DFT results

- VPt₃ (Pm3̄m): PBE (remark: without LO-TO splitting) highest zone-center phonon frequency 181 cm⁻¹